Computed values

r2SCAN meta-GGA run on Mg3In2Sn2 (C2/m) finished: states at the Fermi level per eV per atom of its element (In 5s) = 0.13, states at the Fermi level per eV per atom of its element (In 5p) = 0.32, states at the Fermi level per eV per atom of its element (Sn 5s) = 0.035, states at the Fermi level per eV per atom of its element (Sn 5p) = 0.49
HSE06 hybrid DFT run on AlSiAsS (P3m1) finished: calculated least direct gap = 2.71 eV, calculated band gap with spin-orbit coupling = 1.75 eV
r2SCAN + SOC run on Al2Fe3 (Fdd2) finished: magnetic anisotropy constant = 0.49 MJ/m³, magnetic anisotropy energy = 0.065 meV per magnetic atom, magnetic anisotropy field = 0.93 T, magnetic hardness parameter = 0.59, bound on the energy product = 355 kJ/m³, spin magnetisation = 1.34 T
r2SCAN meta-GGA run on PtPd12La4 (Im-3m) finished: bulk modulus = 127 GPa